Simulation summary

TiZrSi2(100) surface (Pmn21), 3.7 Å thick layer; SevenNet-0 (machine-learned potential); surface formation energy: 1.83 J/m^2
Ca2P (R-3m), O incorporated on the P sublattice, doped with 14.3% oxygen and biaxially strained by -1% in the (0001) plane; PBE+D3(BJ); electronic density of states near the Fermi level (within about 0.4 eV): 0.509 states/eV per atom
YGaO3 (R-3c); PW91; directionally averaged hole effective mass (harmonic mean): 1.081 mₑ
wurtzite indium antimonide(11-20) surface, 4.5 Å thick layer; PBE; theoretical minimum vertical band gap: 1.336 eV; vs lab value: bulk InSb (sphalerite, F-43m): band gap = 0.17 eV (300 K, direct)
SnGe2N4 (P21/m), neutral Sn monovacancy, periodic cell with 28 atoms; r2SCAN; average outward displacement of the defect's nearest neighbors: 0.016 angstrom; largest displacement of a host atom: 0.416 angstrom
L12 FeCu3 (Pm-3m); LDA (remark: not the ground state); largest local spin magnetic moment μ_spin: 2.341 μB
SnGeSeTe(11-20) surface (R3m), 19.1 Å thick layer; HSE06; ionization energy: 4.89 eV
Ga2TeSe (R3m); PBE+D3(BJ); unit-cell parameter a: 3.938 angstrom; c: 24.27 angstrom; mass density: 5.287 g cm⁻³; nearest-neighbor distance averaged over all atoms: 2.513 angstrom; average interlayer spacing: 8.091 angstrom